First-principles data

1. Fe$_{2}$Cu$_{4}$InGa in P4/mmm: MGGAC total magnetic moment per atom 0.71 Bohr magnetons per atom
2. MnFe2MgN in P4/mmm, +2% biaxial strain in the (001) plane, other dimensions held: LDA+SOC total magnetic moment per atom 0.78 Bohr magnetons per atom
3. C$_{14}$H$_{24}$N$_{2}$NiO$_{15}$P$_{4}$ in C2/c, at 2 GPa: mBEEF total magnetic moment per atom 0.03 Bohr magnetons per atom
4. MnPt in Pmma: MVS total magnetic moment per atom 0.00 Bohr magnetons per atom